Calculated properties

V_O near the interface of an amorphous Al$_{2}$O$_{3}$ layer on bixbyite In$_{2}$O$_{3}$(001) (1.1 Å from interface 2 in a-Al$_{2}$O$_{3}$, coordinated by 3 Al and 1 In) was studied in HISS (remark: one site in one model; one charge is only metastable; a nearby site is lower; a lower state of another sort isn't counted; not converged with the cell's size; a lower structure may be missing; the same calculation in HSE06 missed its lab check), where its +2/0 ionization level above the VBM of bixbyite In$_{2}$O$_{3}$ equals 4.56 eV.